Calculated properties

W2Ta [P-3m1], (10-10) surface, film thickness 11.8 Å by revPBE => electron work function 4.1 eV
Ta3Ge5Si [C2], (001) surface, film thickness 20.1 Å by DFT-PBEsol => electron work function 4.4 eV
WTa2Si6 [C222], (001) surface, film thickness 19.6 Å by DFT (r2SCAN) => electron work function 4.0 eV
Ni2PtCo2 [R3m], (11-20) surface, film thickness 5.1 Å by DFT-PBEsol => electron work function 4.7 eV
Ruddlesden-Popper RuBa2O4, (001) surface, film thickness 6.7 Å by DFT (LDA) => electron work function 2.3 eV
ZrSi2-type hafnium disilicide, (001) surface, film thickness 3.6 Å by DFT-PBE => electron work function 4.4 eV [experimental value: HfSi2 (Cmcm): work function 4.51 eV (298 K)]
delta′-Al3Li [Pm-3m], (111) surface, film thickness 11.6 Å by DFT-PBEsol => electron work function 4.1 eV
ordered Ta0.25Nb0.75N [Imm2], (100) surface, film thickness 7.4 Å by DFT-PBE => electron work function 4.0 eV
TaScC2 [R-3m], (11-20) surface, film thickness 9.5 Å by r2SCAN+SOC => electron work function 3.6 eV
MoTi [Cmmm], (100) surface, film thickness 11.1 Å by PBE+rVV10L => electron work function 3.8 eV
WSn2 [P6222], (0001) surface, 5.0 Å film by HSEsol (remark: doubtful: the k-mesh, or the interpolation on it, may be too coarse) => electron work function 4.4 eV
Zr2Cu [C2/m], (110) surface, film thickness 6.0 Å by DFT-PBEsol => electron work function 3.5 eV